Simulation summary

[RPBE ΔSCF on r2SCAN+rVV10 geometries] clean Mo(110), Mo atom (in C5MoO5; bonded to 5 C, and to 2 Mo of the surface) of the adsorbed product of the step Mo(CO)6 → Mo(CO)5* + CO*, adsorbate coverage of 0.89 per nm² (remark: its lab check passed, but had no case like this; the product may have lower forms; less sure for a transition metal in a compound): Mo 3d5/2 core-level binding energy (CLBE, Fermi-level reference, aligned to one measured peak) = 227.80 eV, Mo 3d5/2 binding energy shift relative to the substrate peak = -0.10 eV